Computed values

According to vdW-DF-C09, Rh3Co4 [R3m, No. 160] has a net spin moment of 1.02 μB per atom.
According to PBEsol, a (001) film of DySe (about 12 Å thick, with Y for the outermost Dy) has a net spin moment of 1.09 μB per atom.
According to r²SCAN, UWB4 [Cmmm, No. 65] (remark: doubtful) has a net spin moment of 0.31 μB per atom.
According to r²SCAN, a (100)-oriented film of YMnFeGe2 (≈8 Å thick, Mn → Re substitution at the outermost Mn sites) has a net spin moment of 0.66 μB per atom.
At the PBEsol level, a (101) slab of Fe3Pt2Pd [P4/mmm, No. 123] (10.4 Å thick layer) shows a net spin moment of 1.67 μB per atom.
At the r²SCAN level, a (001) slab of MnSe2O5 [C2/c, No. 15] (7.6 Å thick layer) shows a net spin moment of 0.62 μB per atom.
According to LDA, SrCeI4 [C2/c, No. 15] has a net spin moment of 0.23 μB per atom.
According to GAM, Ti3Co3NiPtAl2 [Cm, No. 8] has a net spin moment of 0.17 μB per atom.
According to LDA, PdNi4 [C2/m, No. 12] has a net spin moment of 0.57 μB per atom.
At the PBEsol level, a (11-20)-oriented film of VO (with a thickness of about 9 Å) (remark: doubtful) shows a net spin moment of 0.09 μB per atom.
At the r²SCAN level, a (100) slab of RuCo2CuAl4 [I4/mmm, No. 139] (9.8 Å thick layer) shows a net spin moment of 0.15 μB per atom.
At the optB88-vdW level, a (100) slab of Fe4Pd5 [I4/mmm, No. 139] (8.0 Å thick layer) shows a net spin moment of 1.48 μB per atom.
At the LDA level, ilmenite-type NaMnCl3 shows a net spin moment of 1.00 μB per atom.
At the DD-r2SCANH level, Tl2MnSnBr6 [R-3, No. 148] shows a net spin moment of 0.50 μB per atom.
At the PBEsol level, a (001) slab of Ti2Fe3Pt4 [C2/m, No. 12] (7.7 Å thick layer) shows a net spin moment of 0.95 μB per atom.
At the r²SCAN level, Ir2RhCo3 [P3m1, No. 156] shows a net spin moment of 1.08 μB per atom.
According to r²SCAN, a (110) slab of HfIrCoIn [F-43m, No. 216] (6.7 Å thick layer) has a net spin moment of 0.22 μB per atom.
According to r²SCAN, U2O2Cl5 [Cmmm, No. 65] has a net spin moment of 0.33 μB per atom.
According to HSE06, a (110) slab of MgFeIr2 [Fm-3m, No. 225] (4.3 Å thick layer) has a net spin moment of 0.99 μB per atom.
According to LDA+SOC, MnVSn2Se8 [P-1, No. 2] (remark: not the ground state) has a net spin moment of 0.30 μB per atom.
According to HSE06, Co2Ni3Al2 [C2/m, No. 12] (remark: doubtful: the cells may be in different spin or electronic states, so their differences needn't come from the stated change) has a net spin moment of 0.66 μB per atom.
According to LDA, Mn2Fe2CoPd2Ni [Fmmm, No. 69] has a net spin moment of 1.74 μB per atom.
According to LDA, a (100) slab of DyAgTe2 [P-42_1m, No. 113] (3.5 Å thick layer) has a net spin moment of 1.25 μB per atom.
At the r²SCAN level, a (11-20) slab of Mn2AuC [R-3m, No. 166] (7.2 Å thick layer) shows a net spin moment of 1.63 μB per atom.
According to r2SCAN+D3(BJ), a sheet of CrTe2I [C2/m] (2 layers) has a net spin moment of 0.75 μB per atom.
At the r²SCAN level, Co2PdCuO [P4/mmm, No. 123] (remark: doubtful: the cell isn't fully relaxed) shows a net spin moment of 0.66 μB per atom.
According to HSE06, Ba2VSe3S [P2_1, No. 4] has a net spin moment of 0.14 μB per atom.
According to HSE06, the (010) surface of Fe2GeO5 [Cmcm] (9.8 Å film) has a net spin moment of 1.25 μB per atom.
At the r²SCAN level, a (0001) slab of MgNi3 [P6_3/mmc, No. 194] (6.2 Å thick layer) (remark: doubtful) shows a net spin moment of 0.40 μB per atom.
According to PBEsol, a (11-20)-oriented film of RuCo2PtAl4 (roughly 8 Å in thickness, a {110} face of the cubic parent, outermost aluminum substituted with silicon) has a net spin moment of 0.02 μB per atom.
At the r²SCAN level, a (010) slab of Nb2VSe4 [C2/m, No. 12] (8.6 Å thick layer) (remark: not the ground state) shows a net spin moment of 0.43 μB per atom.
According to LDA, the (010) surface of Ca2FeReO6 [P21/c] (8.3 Å film) (remark: doubtful) has a net spin moment of 0.31 μB per atom.